We ran ωB97X-D3(BJ) on the reactant complex of the gas-phase ligand exchange Rh(hfac)(CO)2 + AlH(CH3)2 → RhH(CO)2 + Al(hfac)(CH3)2 (singlet; hfac: hexafluoroacetylacetonate) and found that its entropy at 298 K and 1 bar relative to the separated reactants is -185.3 J/(mol K), its Rh-Al distance (additional bond between the two reactants) is 2.47 Å, its Rh-Al Mayer bond order (additional bond between the two reactants) is 0.49, its Rh-C distance (additional bond between the two reactants) is 2.08 Å, its Rh-C Mayer bond order (additional bond between the two reactants) is 0.93 and its total Hirshfeld charge on the first reactant's atoms is 0.13 e.
We ran ωB97X-D3(BJ) on the pre-reactive complex for the protonolysis reaction Nb(CH₃)₃Cl₂ + CH₃OH → Nb(CH₃O)(CH₃)₂Cl₂ + CH₄ in the gas phase (S = 0) and found that its entropy at 298 K and 1 bar relative to the separated reactants is -157.8 J/(mol K) and its total Hirshfeld charge on the first reactant's atoms is -0.15 e.